Computed values

crystal & symmetry & case & method & conduction band minimum below the vacuum level [eV] \\
\hline
AgTlI$_{2}$ & No. 140 & (100) surface, t$_{film}$ = 4.1 Å & r2SCAN+SOC & 3.62 \\